Computed values

DFT-r2SCAN gives cubic AcSCl (F-43m, no. 216) a bulk elastic modulus of 59 GPa.